{"formula": "a-HfO2 with a surface OH coverage of 6.7 per nm²", "case": "MoF6 adsorbed, 1.19 nm² cell", "xc": "r2SCAN+rVV10", "remark": "includes a rearrangement of the surface; one patch of a glass that a learned potential made", "nearest-neighbour distance from the molecule's Mo to surface O [Å]": 1.74, "nearest-neighbour distance from the molecule's F to surface Hf [Å]": 2.13, "nearest-neighbour distance from the molecule's F to surface H [Å]": 1.89, "maximum Mo-F bond elongation upon adsorption [%]": 17, "sum of the Bader net atomic charges over the adsorbed molecule [e]": -0.72}
{"formula": "the third intermediate in the aqueous cleavage of the Si-O bond of Si(OSiH3)(OH)2-OSiH3 (a cluster model of SiO2) by NH3", "case": "3 further explicit waters, etchant at 1 mol/L, associative path; at this point: adduct", "xc": "B3LYP-D4/C-PCM", "length of the Si–O bond to the leaving group [Å]": 2.156, "Si-N bond length (entering group) [Å]": 1.951, "angle between the newly formed bond and the leaving-group bond [degrees]": 83}
{"formula": "a-In–Ga–Zn–O with cation ratio In:Ga:Zn = 2:1:1", "case": "O atom (bonded to 1 In, 1 Ga and 1 Zn at 1.85 to 2.05 Å), defect-free, quenched sample 7", "xc": "r²SCAN", "remark": "such values missed their lab check; a learned potential made the glass; the sign means little, as η is near 1", "¹⁷O quadrupole coupling C_Q (eQV_zz/h) [MHz]": 3.69, "asymmetry parameter η of the electric field gradient tensor": 0.90}
{"formula": "polar orthorhombic (Pca21) Hf0.5Zr0.5O2", "case": "(101) film at -1% biaxial strain, one quasi-random Hf16Zr16O64 cell", "xc": "r2SCAN+rVV10", "mean Born dynamical charge of Hf [e]": 5.25, "mean Born dynamical charge of Zr [e]": 5.33, "mean Born dynamical charge of O [e]": -2.64}
{"formula": "a free-standing (010) film of 8 cation layers cut from polar orthorhombic (Pca21) Hf0.5Zr0.5O2", "case": "polar axis c, Hf and Zr in alternate planes, with 2 × (O replaced by 2 F) on each face per 27 Å² cell", "xc": "LDA on r2SCAN+rVV10 geometries", "remark": "not checked against measurements", "specific surface energy (mean of both faces, relative to the crystal and free HF and H2O at 0 K) [J/m^2]": -1.11, "formation energy relative to bulk monoclinic P21/c and gas-phase HF and H2O at 0 K [meV per cation]": -187.6, "total energy of the corresponding bulk phase relative to the bulk m-phase (P21/c) [meV per cation]": 43.3, "ΔE per O → 2 F exchange vs. the bare slab (HF in, H2O out, negative if favorable) [eV]": -2.601, "size of the vacuum-level shift from one face to the other [eV]": 0.00}
{"formula": "beta-N4Si3", "sg": "P6_3/m", "case": "pair made of B on the Si site and C on the N site, charge -1, spin 1/2, on the N site with 3 Si at a mean 1.73 Å, about Cs symmetry, nucleus: N with 3 Si at 1.73 to 1.75 Å, 2.95 Å from the atom with the most spin, mean of 2 alike", "xc": "HSE", "principal component of A(¹⁴N) with the smallest absolute value [MHz]": 2.29, "¹⁴N HFC principal value Aii (second largest in magnitude) [MHz]": 2.34, "principal ¹⁴N hyperfine coupling constant of largest magnitude [MHz]": 4.54, "core contribution to A_iso(¹⁴N) [MHz]": -0.51}
{"formula": "(Al, Ta)-codoped t-HfO2 (P42/nmc) with dopants on 3.12% and 3.12% of cation sites, respectively", "case": "stress-free, one quasi-random Hf30AlTaO64 cell", "xc": "r2SCAN+rVV10", "remark": "this method missed its lab check; the tetragonal cell is distorted, and is tetragonal only on average; the cell is held, and may deform if free; functionals disagree widely", "average clamped static dielectric constant": 45.9, "lowest principal low-frequency permittivity at constant strain, electronic plus ionic": 17.5, "ε2^S (static, ε1^S ≤ ε2^S ≤ ε3^S, principal values)": 55.8, "largest principal low-frequency dielectric constant, clamped (fixed strain)": 64.4}
{"formula": "HF adsorbed on the Ir (211) facet", "xc": "rev-vdW-DF2", "ZPE change on adsorption [eV]": 0.03, "Bader charge on the adsorbate (net) [e]": -0.05, "adsorption-induced work function shift Δφ for a surface area of 1.09 nm² per adsorbate [eV]": 0.17, "largest harmonic frequency of the adsorbed species [cm⁻¹]": 3446}
{"formula": "SiMe2Cl2 adsorbed on bare W(110)", "case": "coverage 0.88 per nm², intact", "xc": "r2SCAN+rVV10", "remark": "at best metastable, as a reacted form is lower in r2SCAN+rVV10", "d_min(Cl_ads-W_surf) [Å]": 2.73, "largest change in d(Si–Cl) from the free to the adsorbed molecule [Å]": 0.033, "largest change in d(Si–C) from the free to the adsorbed molecule [Å]": -0.011}
{"formula": "a-In–Ga–Zn–O with cation ratio In:Ga:Zn = 3:2:1", "case": "O atom (bonded to 2 In and 1 Ga; 3.09 Å from the defect) at an O vacancy (charge 0; the missing O was bonded to 2 In, 1 Ga and 1 Zn; nearest metals Zn at 1.7 Å, Ga at 1.7 Å, In at 2.6 Å, In at 3.0 Å and In at 3.7 Å)", "xc": "HSE06 on r2SCAN geometries", "remark": "such values missed their lab check; a learned potential made the glass", "¹⁷O quadrupole coupling C_Q (eQV_zz/h) [MHz]": 5.54}
{"formula": "native copper oxide modeled as Cu2O(100) with 5.6 bridging OH nm⁻²", "case": "bis(ethylcyclopentadienyl)ruthenium adsorbed on a full inhibitor layer of butanethiol (bound by BuSH + OH* → C4H9S* + H2O; 5.6 per nm²), 1.43 nm² cell", "xc": "rev-vdW-DF2//r2SCAN+rVV10", "remark": "not checked against measurements; crowded by its periodic images", "energy of molecular adsorption, with negative values meaning bound [eV]": -0.48}
{"formula": "Ge(OH) + O⁺ + 2e⁻ channel in the electron ionization of gas-phase GeO(OH)", "xc": "r2SCAN-D4//ωB97X-D3(BJ)", "remark": "not checked against measurements", "thermochemical reaction threshold ΔE(0 K) [eV]": 18.03}
{"formula": "amorphous InGaZnO4", "case": "O atom (bonded to 3 In; 2.94 Å from the defect) at an O vacancy holding one H (charge +1; as H on metal; the missing O was bonded to 3 In and 1 Zn; nearest metals Zn at 1.8 Å, In at 2.1 Å, In at 2.4 Å, In at 2.5 Å and Ga at 3.6 Å)", "xc": "HSE06 on r2SCAN geometries", "remark": "such values missed their lab check; a learned potential made the glass", "¹⁷O quadrupole coupling C_Q (eQV_zz/h) [MHz]": 5.43}
{"formula": "CH3NH/TaSi2(10-12) (Si-terminated)", "xc": "r2SCAN+rVV10//rev-vdW-DF2", "remark": "the same calculation in rev-vdW-DF2 missed its lab check", "E_f [CH4(g)/NH3(g)/H2(g) reference] [eV]": -0.40}
{"formula": "gas-phase reaction MgCp(NMe2) → MgCp + NMe2", "xc": "ωB97M-V//PBE0-D3(BJ)", "remark": "not checked against measurements", "enthalpy of bond dissociation at 298 K [kJ/mol]": 287.8, "ΔG_rxn at 298 K and 1 bar [kJ/mol]": 236, "ΔG_rxn at 500 K and 1 bar [kJ/mol]": 199, "ΔG_rxn at 700 K and 1 bar [kJ/mol]": 163}
{"formula": "H interstitial in amorphous In-Ga-Zn-O (In:Ga:Zn = 2:2:1)", "case": "168-atom sample no. 8", "xc": "DD-PBE0 + transition-state theory with r2SCAN prefactors", "remark": "a learned potential made the glass; the activation energy is too high, to judge by measurements", "activation energy for defect diffusion (charge +1, 100–400 °C) [eV]": 1.32, "log10 of the diffusion prefactor in cm²/s (charge +1, 100 to 400 °C)": -0.7}
{"formula": "perovskite SrTiO3 with 1 Ti replaced by Ta and 1 O by N in a supercell of 4 formula units", "case": "lowest arrangement found, stress-free, space group P4, pseudocubic axes a ≤ b ≤ c", "xc": "GGA-PBEsol", "remark": "not checked against measurements; omits the quantum motion that keeps real SrTiO3 non-polar; includes local shifts around the defects", "average polar displacement of Ti along a [Å]": 0.000, "average polar displacement of Ti along b [Å]": 0.000, "average Ti polar off-centering along c [Å]": 0.108}
{"formula": "TiO2 in the rutile structure with Zr occupying 4 of the Ti sites in 8 formula units", "case": "one quasi-random cell, stress-free, space group P1", "xc": "GGA-PBEsol", "remark": "not checked against measurements", "lowest zone-center optical phonon frequency of the 24-atom cell without LO-TO splitting [cm⁻¹]": 52, "highest optic-mode wavenumber at the Brillouin-zone centre (cell of 24 atoms, LO–TO splitting omitted) [cm⁻¹]": 795}
{"formula": "gas-phase protolysis Ni(CH2CHCH2)Cp + N2H4 → Ni(NH2NH)Cp + CH3CHCH2", "xc": "ωB97X-D3(BJ)", "entropy of reaction at 298 K and 1 bar [J/(mol K)]": 23.9, "vibrational zero-point term in ΔrH [kJ/mol]": -2.0}
{"formula": "CHC adlayer on the Si-terminated PtSi(011) surface (axes b < a < c)", "case": "1.58 nm² cell", "xc": "RPBE//rev-vdW-DF2", "remark": "not checked against measurements; the surface itself rearranges", "E_form per adsorbate (mean, 7.6 nm⁻², reference states CH4(g), H2(g)) [eV]": 4.36, "E_form per adsorbate (mean, 10.1 nm⁻², reference states CH4(g), H2(g)) [eV]": 4.67, "E_form per adsorbate (mean, 10.8 nm⁻², reference states CH4(g), H2(g)) [eV]": 4.72}
{"formula": "the reaction Ni(tmeda)Cl2* → Ni(CH3N(CH3)CH2CHN(CH3)CH3)Cl2* + H* on Si-terminated NiSi2(111)", "case": "tmeda: tetramethylethylenediamine", "xc": "harmonic transition-state theory on r2SCAN+rVV10//rev-vdW-DF2", "remark": "the same calculation in rev-vdW-DF2 missed its lab check on barriers; may be bound too weakly, as this method favours another spin; a much lower path may exist; it probably has a faster way to split", "log10 k_fwd (s⁻¹) at 200 °C": -16.8, "log10 k_fwd (s⁻¹) at 300 °C": -11.5, "log10 k_fwd (s⁻¹) at 400 °C": -7.7, "log10 kb (s⁻¹ per site, unit coverages) at 300 °C": -6.9, "log₁₀ of the surface reaction probability per collision from the gas phase at 300 °C": -16.8}
{"formula": "baddeleyite (O2Zr)", "case": "N on the O site, charge 0, spin 1/2, on the O site with 3 Zr at a mean 2.09 Å, about C1 symmetry, nucleus: O with 3 Zr at 2.05 to 2.15 Å, 2.83 Å from the atom with the most spin", "xc": "PBEsol on HSE06 geometries", "remark": "this charge is never the stable one", "a_iso(¹⁷O) [MHz]": -4.44, "anisotropic part b of the ¹⁷O hyperfine interaction (A∥ = a_iso + 2b) [MHz]": -6.00, "N↑ − N↓ in the atom's Voronoi cell [electrons]": 0.038}
{"formula": "clean RuAl(110)", "case": "surface Ru atom (bonded to 6 Al and 4 Ru, and to P of the adsorbate; 0.1 Å above the adsorbate-free surface's top heavy atom) beside intact adsorbed PH3, coverage 1.00 per nm²", "xc": "r2SCAN ΔSCF on r2SCAN+rVV10 geometries", "remark": "its lab check passed, but had no case like this; its calibration, in a metal, may not carry over; at best metastable, as a reacted form is lower", "Ru 3d5/2 core-level binding energy relative to EF (calibrated against one experimental peak) [eV]": 278.95}
{"formula": "indium gallium oxide (amorphous, 1 In per 2 Ga)", "case": "O atom (bonded to 1 In and 2 Ga; 3.76 Å from the defect) at an O vacancy holding two H (charge +2; as one H on metal and a hydroxyl; the missing O was bonded to 4 Ga; nearest metals Ga at 1.8 Å, Ga at 2.0 Å, Ga at 2.2 Å, Ga at 2.2 Å and Ga at 3.3 Å)", "xc": "LAK on r2SCAN geometries", "remark": "such values missed their lab check; a learned potential made the glass", "¹⁷O quadrupole coupling C_Q (eQV_zz/h) [MHz]": 4.84}